Al2 As1 Sb1 (R3m), +2% biaxial strain parallel to (11-20), zero out-of-plane strain by r2SCAN+rVV10 -> total energy per atom referenced to zero strain 9.748 meV/atom, average in-plane stress (tensile positive) 2.937 GPa
Pt1 Se2 Te2 Zr1, sheet by revTPSS (remark: doubtful) -> electron affinity (EA) 4.52 eV
As1 Ga2 N1 (Cm), +1% biaxial strain parallel to (001), zero out-of-plane strain by r²SCAN -> mean nearest-neighbor separation 2.132 Å, minimum distance from Ga to its nearest neighbors 1.943 Å, maximum distance from Ga to its first-shell neighbors 2.397 Å
magnesium metasilicate (R32) by r²SCAN -> conduction-band effective mass 0.39 m_0
hafnium titanium tantalum nitride (Hf2Ti2TaN5) (R3m) by SevenNet-0 (machine-learned potential) (remark: without LO-TO splitting) -> highest optical phonon frequency at Γ 560 cm-1
Ru-Co compound Ru4Co (R-3m) by PBE -> calculated VBM–CBM gap 0.00 eV
Br1 Sb1 Sr1 (Fmmm) by PBE -> density ρ 4.641 g cm⁻³, mean nearest-neighbor separation 3.008 Å, lattice parameter along the a axis 7.673 Å, cell parameter along the b axis 9.235 Å, unit cell dimension c 11.69 Å, mean bond length between the Sr site and its 4 nearest neighbours 3.140 Å
barium iron lead oxide (BaFe2PbO6) (P4/mmm), (001)-plane biaxial strain: -0.8% by PBEsol -> lattice parameter along the a axis 3.835 Å, unit cell dimension c 7.758 Å, density ρ 8.037 g cm⁻³, mean nearest-neighbor separation 2.079 Å, minimum distance from Ba to its nearest neighbors 2.712 Å, maximum distance from Ba to its first-shell neighbors 2.758 Å
hafnium titanium nitride (Hf3Ti2N5) (C2/m), (100)-plane biaxial strain: -0.75% by PET-OMAD-S (machine-learned potential) -> V/N 10.5 Å³/atom
HfZrGeSiO8 (I-4) by PBEsol -> calculated direct gap Eg,dir 4.464 eV
sodium silver zinc oxide (NaAgZnO2) (I4mm), pressure: 7.5 GPa by RPBE -> V/N 14.1 Å³/atom
scandium indium yttrium nitride (Sc4In3YN8) (Pm) by r²SCAN -> hole conductivity effective mass (directional harmonic mean) 0.628 m_0